| crystal | system | functional | quadrupole interaction constant eQV_zz/h for zirconium-91 [MHz] | asymmetry parameter of the electric-field-gradient (EFG) tensor | net spin within the atom's Voronoi cell [electrons] | s-orbital spin population in the atom's PAW sphere [electrons] | Np↑ − Np↓ in the atom's PAW sphere [electrons] | d-orbital spin population in the atom's PAW sphere [electrons] |
|---|---|---|---|---|---|---|---|---|
| monoclinic ZrO2 | pair made of an Y substitutional on Zr and a N substitutional on O, charge +1, spin 1/2, on the O site with 3 Zr at a mean 2.09 Å, about C1 symmetry, nucleus: Zr with 7 O at 2.07 to 2.32 Å, 3.19 Å from the atom with the most spin | HSE | -47.3 | 0.17 | 0.007 | 0.002 | 0.001 | 0.004 |